We ran r2SCAN+rVV10 on the reaction Si-N + H2 → Si-H + H-N of one molecule with one Si-N bond in vitreous Hf$_2$Si$_2$O$_5$N$_2$ (at one 1.68 Å bond picked for a low transition state, with the attacked Si bonded to 2 O and 2 N, and the leaving N to 2 Si and 1 Hf at angles of 121° and 128° to the bond) (remark: not checked against measurements; a learned potential made the glass; the search is unsure in glasses with a metal) and found that its relative energy ΔE of the reactant complex (free gas + empty glass = 0) is 0.24 eV.
When the reaction S-S + H2O → S-OH + H-S of one molecule with one S-S bond in amorphous GeS2 (at one 2.02 Å bond picked as typical, with the attacked S bonded to 1 S and 1 Ge, and the leaving S to 1 S and 1 Ge at an angle of 105° to the bond) is calculated with r2SCAN on r2SCAN+rVV10 geometries (remark: not checked against measurements; a learned potential made the glass), the relative energy ΔE of the reactant complex (free gas + empty glass = 0) is -0.18 eV.